With WC, we obtain for a neutral S_P center in a sheet of AlPSiS (48-atom cell) (remark: doubtful: the cell's symmetry or starting geometry may have kept it from a lower structure) a work function of 4.2 eV.

With r2SCAN meta-GGA, we obtain for a (110) film of ScHfZn2 (about 9 Å thick, with Zr for the outermost Hf) a work function of 3.9 eV.

With r2SCAN meta-GGA, we obtain for InGaAlN3 (space group Pmm2) a lattice constant a of 3.256 Å, a lattice constant b of 3.257 Å, a lattice constant c of 13.95 Å, a density of 5.689 g/cm³, a mean distance to the nearest neighbour of 1.966 Å and a mean distance from N to its 4 nearest neighbours of 2.005 Å.

Calculations on a N_O center in rhombohedral ordered Ga0.5Al0.5O (space group R-3m) (1 in 14) with HSE06 hybrid DFT yield a substitution energy of 4.9 eV.

Calculations on the (110) surface plane of tetragonal Co2ZnSi (space group P4/mmm) (3.8 Å film) with optPBE-vdW (remark: doubtful: it includes the strain energy of another functional's geometry) yield a surface energy of 1.9 J/m².

Calculations on the (100) surface plane of tetragonal CaCo2SiP (space group I4mm) (3.8 Å film) with DFT (PBEsol) yield a work function of 4.1 eV.

With HSE06 hybrid DFT, we obtain for the (001) surface plane of orthorhombic Ir5Al6 (space group Immm) (19.0 Å film) a density of states within about 0.2 eV of the Fermi level of 0.220 states/eV per atom.

With N12, we obtain for monoclinic Ga4AlAsSb4 (space group Cm) a calculated band gap of 0.0 eV.

Calculations on TaTi3Co12 (space group Immm) with r2SCAN meta-GGA (remark: doubtful) yield a volume of 12 Å³ per atom.

Calculations on a Ga_Al center in tetragonal ZrIn2Al (space group I4/mmm) (1 in 9) with TM yield a density of states within about 0.4 eV of the Fermi level of 0.345 states/eV per atom.

With MS1, we obtain for the (100) surface plane of orthorhombic ordered AlP0.5As0.5 (space group Pmn2_1) (3.9 Å film) a calculated band gap of 2.5 eV.

With TASK, we obtain for the (11-20) surface of InBiTe2 (space group R3m) (8.8 Å film) an ionization potential of 4.6 eV.